Formula & System & Theory & Remark & Shortest non-bonded adsorbate Zn to surface H distance [Å] \\
\hline
ZnMe2 adsorbed on TiN(111), with a full layer of NH in the places of the next N & coverage 1.08 per nm², intact & r²SCAN+rVV10 & an idealized termination & 2.64 \\